Computed values

When the Br_S defect (site 8 of 8) in ordered Cd₀.₇₅Hg₀.₂₅S (space group P1) (1 out of 16) is calculated with r2SCAN+D3(BJ)-ATM, the calculated width of the largest electronic gap close to EF is 1.025 eV and the calculated E_LUMO − E_HOMO is 0.000 eV. When the Mo_Nb (q = 0) defect in NbMo₆ (space group R3̄) (calculated in a cell of 35 atoms) is calculated with r2SCAN+D3(BJ)-ATM, the electronic density of states near the Fermi level (within about 0.4 eV) is 0.535 states/eV per atom. We ran HSE06 on Mg₃Y₃LuCo₂ (space group Pm) and found that its average volume per atom is 23.6 Å³ per atom. When Ag₃Cu₂Pt₂ (space group Fmmm) is calculated with MACE-MPA-0 (machine-learned potential), the mixing enthalpy with respect to I4/mmm Ag₃Cu₄ and I4/mmm Ag₃Pt₄ is -74.36 meV atom⁻¹. When the Mg_Sc (q = 0) defect in MgSc₂Al₉ (space group P4/mmm) (relative to the pure elements, supercell of 48 atoms) is calculated with PET-OMAD-S (machine-learned potential), the energy of formation is 2.03 eV. When the ordered Sn₀.₂Ge₀.₈S₀.₂Se₀.₈(112̄0) surface (space group R3m) (7.9-Å-thick slab) is calculated with PBEsol, the ionization energy is 4.87 eV. When the Nᵢ (q = 0) defect in MgCo (space group Fd3̄m) (calculated in a cell of 24 atoms) is calculated with r2SCAN+rVV10, the electronic density of states near the Fermi level (within about 0.4 eV) is 0.579 states/eV per atom, the electron spin polarization in an energy window around EF is -42.40 % and the largest on-site spin moment is 1.911 μ_B. As measured, bulk SnS2 (CdI2 type, P-3m1) has a smallest direct gap of 2.88 eV (single crystal, forbidden direct transitions, optical absorption). We ran HSE06@PBE on a 2D sheet of 2H-SnS₂ (space group P3̄m1) (N = 5 layers) and found that its calculated direct gap Eg,dir is 2.567 eV. When the Pb_In defect in InGeTe (space group R3̄m) (1 out of 8) is calculated with vdW-DF2, the substitution energy is 0.66 eV. When the Vac_Pt (q = 0) defect in IrPtCuAl (space group F4̄3m) (calculated in a cell of 32 atoms) is calculated with LAK, the electronic density of states near the Fermi level (within about 0.4 eV) is 0.424 states/eV per atom. We ran r2SCAN-L on the Hf_Ti defect (site 1 of 2) in ZrTi₂NbN₄ (space group P4mm) (1 out of 8) (remark: doubtful: it includes the strain energy of another functional's geometry) and found that its substitution energy is -0.05 eV. When Sr₃Pd₃GaSn₂ (space group Amm2) is calculated with HSE06, the average volume per atom is 24.0 Å³ per atom. When the Cu_Pd defect in MgRh₂PdB (space group P2/m) (1 out of 6) is calculated with HSE06 (remark: doubtful: it includes the strain energy of another functional's geometry), the substitution energy is 0.30 eV. We ran PBEsol on the KPtF₆(112̄0) surface (space group R3̄m) (7.6-Å-thick slab) and found that its surface energy per unit area is 0.08 J/m². As measured, bulk SnS (α, orthorhombic) has a smallest direct gap of 1.3 eV. When the (001) surface of SnS (space group P212121) (8.3 Å film) is calculated with HSE06, the calculated direct gap Eg,dir is 2.084 eV. We ran HSE06 on the WRu₆Al₅(010) surface (space group Cmmm) (6.3-Å-thick slab) and found that its vacuum work function is 4.70 eV. When Mg₂Ru₂P (space group P4/mbm) is calculated with LDA (remark: doubtful: it includes the strain energy of another functional's geometry), the ΔHf is -0.43 eV atom⁻¹. When the Au_Pd defect in V₇Pd (space group I4/mmm) (1 out of 4) is calculated with PBEsol, the substitution energy is 0.38 eV. We ran r2SCAN on Nb substituting for Cu in stannite Cu2ZnGeSe4 (space group I-42m) (1 in 8) and found that its substitution energy is 1.39 eV. When the Au_Cu defect in Ir₄Cu (space group I4/m) (1 out of 8) is calculated with r2SCAN, the electronic density of states near the Fermi level (within about 0.4 eV) is 0.893 states/eV per atom. When the Al_In (q = 0) defect (site 1 of 3) in ordered In₀.₃₇₅Ga₀.₅Al₀.₁₂₅As (space group Amm2) (calculated in a cell of 32 atoms) is calculated with DD-r2SCANH, the calculated width of the largest electronic gap close to EF is 1.069 eV and the calculated E_LUMO − E_HOMO is 1.069 eV. When Au2Cu2Sn3Bi (space group P3m1) is calculated with PET-MAD-S 1.6 (machine-learned potential) (remark: without LO-TO splitting), the highest-frequency Γ mode without LO–TO splitting is 203 cm^-1. We ran r2SCAN on the CdGaSbSe(112̄0) surface (space group R3m) (10.8-Å-thick slab) and found that its ionization energy is 5.26 eV. When the Hf_V defect in Nb₂V₃Al (space group R3̄m) (1 out of 12) is calculated with r2SCAN+SOC (remark: doubtful: it includes the strain energy of another functional's geometry), the substitution energy is 0.85 eV. When a (100)-oriented film of GaSb (~14 Å thick, outermost Sb replaced by As) is calculated with PBEsol, the avg. NN distance rNN is 2.665 Å, the thickness d from the bottommost to the topmost atom is 10.02 Å and the substituent–host nearest-neighbor distance in the film is 2.535 Å. When the TiMo₂(101̄1) surface (space group P3̄m1) (8.9-Å-thick slab) is calculated with HSE03, the vacuum work function is 3.86 eV. We ran PBEsol on the Sc_Cu defect in SrCu₂O₃ (space group Cmmm) (1 out of 12) and found that its substitution energy is -5.67 eV. We ran PBEsol on Sn substituting for Bi in FeBi2 (space group I4/mcm) (1 in 16) and found that its electronic density of states near the Fermi level (within about 0.4 eV) is 0.910 states/eV per atom, its electron spin polarization in an energy window around EF is -53.84 % and its largest on-site spin moment is 2.467 μ_B. We ran r2SCAN+D3(BJ) on the As_S defect in ordered BeS₀.₅Se₀.₅ (space group P4̄m2) (6.25% As doping) and found that its total magnetization of the cell is 1 μ_B and its largest on-site spin moment is 0.266 μ_B. When a 2D sheet of TaWS₃Te (space group Cm) (1 layer thick) is calculated with LDA, the electronic density of states near the Fermi level (within about 0.2 eV) is 0.561 states/eV per atom. We ran OFR2 on the I_Te defect (site 2 of 7) in CdHg₆Te₇ (space group Cm) (1 out of 21) and found that its calculated E_LUMO − E_HOMO is 0.000 eV. We ran WC on the Ti₂Mo₂Ru(110) surface (space group I4/mmm) (8.7-Å-thick slab) and found that its vacuum work function is 4.09 eV.